Calculated properties

[MACE-MPA-0 (machine-learned potential)] ThPb (space group No. 166), (11-20) slab, 5.2 Å film: γ_surf = 0.9 J m⁻²
[MACE-MPA-0 (machine-learned potential)] NiAs2 (space group No. 225), (111) slab, 16.7 Å film: γ_surf = 0.3 J m⁻²
[PBEsol] BiP (space group No. 160), (11-20) slab, 6.1 Å film: γ_surf = 0.6 J m⁻²
[LDA] rock-salt InN (space group Fm-3m), (001) surface, 18.6 Å film: γ_surf = 1.0 J m⁻²
[r2SCAN] CsNC (space group Amm2), (010) surface, 8.6 Å film: γ_surf = 0.2 J m⁻²
[PET-OMAD-S (machine-learned potential)] WVO4 (space group No. 65), (010) slab, 6.7 Å film: γ_surf = 0.9 J m⁻²
[PET-OMat-S (machine-learned potential)] NiCuAl (space group No. 44), (010) slab, 5.0 Å film: γ_surf = 1.9 J m⁻²
[LDA] wurtzite GaN (space group P63mc), (10-10) surface, 11.2 Å film (remark: doubtful: it includes the strain energy of another functional's geometry): γ_surf = 2.0 J m⁻²